Simulation summary

CoSi(100)/TaMoN(001) stack | r2SCAN+rVV10 | ideal work of separation (W_sep) 2.61 J/m² | d_min (film–substrate) 1.96 Å | Φ(CoSi) − Φ(TaMoN) 1.87 eV
Ge(100)/ErNiSb(100) stack | r2SCAN+rVV10 | ideal work of separation (W_sep) 1.83 J/m² | d_min (film–substrate) 2.22 Å | interfacial dipole energy 0.73 eV
NdZn(100)/YPt3(100) stack | r2SCAN+rVV10 | ideal work of separation (W_sep) 4.40 J/m² | d_min (film–substrate) 2.38 Å | Φ(NdZn) − Φ(YPt3) -1.18 eV
Nb3Au on F-terminated diamond(110) | r²SCAN | interfacial energy -2.30 J/m²